At the rSCAN level, ordered Mg$_{0.5}$Zn$_{0.5}$HfO$_{3}$ in R3, #146 (under biaxial strain of +1% in the (11-20) plane) shows a calculated band gap of 4.86 eV.